Computed values

palladium silver telluride (Pd3AgTe) (P21/m, #11) by r²SCAN → resistivity times mean free path along worst axis 36.9 ×10⁻¹⁶ Ω m²
Tl2MnInO6 (P1) by r²SCAN → net magnetic moment 0.00 μB per atom
Au5Sb (Cmmm) by r²SCAN → interband ε2 (0.5 eV) 75, interband ε2 (0.75 eV) 56, interband ε2 (1 eV) 50, interband ε2 (1.25 eV) 39, interband ε2 (1.5 eV) 32, interband ε2 (2 eV) 21
GdLuCu2O2S2 (P4mm) by r²SCAN → mean Bader charge (Gd) 2.06 e, mean Bader charge (Lu) 2.15 e, mean Bader charge (Cu) 0.42 e, mean Bader charge (O) -1.37 e, mean Bader charge (S) -1.16 e
half-Heusler TmAuSn by r2SCAN shifted to the HSE06 gap (remark: 4f levels left out) → refractive index at long wavelengths 4.14, electronic permittivity 17.2, refractive index at 589 nm 5.46, onset of direct absorption at 1 per μm 1.49 eV, calculated onset above band gap 1.31 eV, onset of direct absorption at 10 per μm 1.72 eV
CH4FMgNa3O7P2 (P21/m, #11) by r2SCAN+rVV10 → mean Bader basin volume (Na) 8.7 Å³, mean Bader basin volume (Mg) 4.5 Å³, mean Bader basin volume (H) 3.9 Å³, mean Bader basin volume (C) 12.3 Å³, mean Bader basin volume (P) 3.3 Å³, mean Bader basin volume (O) 16.9 Å³
TiNbPd6 intermetallic (P4/mmm, #123) by r²SCAN → nearest neighbours (Pd–Pd) 2.77 Å, nearest neighbours (Ti–Pd) 2.77 Å, nearest neighbours (Nb–Pd) 2.78 Å
Mg2AgGa intermetallic (P4/mmm, #123) by r²SCAN → absorption of a small sphere in water (400 to 700 nm) 11 μm²/μm³, absorption of a small sphere in water (700 to 1350 nm) 1.5 μm²/μm³
calcium lanthanum palladium germanide (CaLaPd4Ge2) (P-6m2, #187) by r²SCAN → wavelength (dip in reflectance) 410 nm, reflectance (dip in reflectance) 33 %
C7H7ClCuN (P21/c, #14) by r2SCAN+rVV10 → hole mass (at 17° from [101]) 5.8 m_e, hole mass (along b) 7.0 m_e, hole mass (along [10−1]) 21 m_e
LaSc3Zn2 intermetallic (P4/mmm, #123) by r²SCAN → states at the Fermi level 0.70 per eV per atom
Y5Ag intermetallic (C2/m, #12) by r²SCAN → plasma frequency 1.99 eV, rms Fermi velocity 2.22 ×10⁵ m/s, resistivity times mean free path 30.3 ×10⁻¹⁶ Ω m², lowest plasma frequency 1.74 eV, highest plasma frequency 2.34 eV, resistivity times mean free path along best axis 23.4 ×10⁻¹⁶ Ω m²
rubidium bismuth plutonium oxide (Rb2BiPuO6) (Fm-3m, #225) by r2SCAN+U → formation energy -2.05 eV per atom
Fe4Co intermetallic (R-3m, #166) by r²SCAN → nearest neighbours (Fe–Fe) 2.43 Å, nearest neighbours (Fe–Co) 2.44 Å
LaOF (lanthanum oxyfluoride) (Pnma, #62) by r²SCAN → elastic constant (C11) 192 GPa, elastic constant (C12) 98.7 GPa, elastic constant (C13) 76.1 GPa, elastic constant (C22) 203 GPa, elastic constant (C23) 82.3 GPa, elastic constant (C33) 207 GPa
Mg4Ir7P6 (Im-3m) by r²SCAN → mean Bader basin volume (Mg) 5.2 Å³, mean Bader basin volume (Ir) 18.5 Å³, mean Bader basin volume (P) 15.8 Å³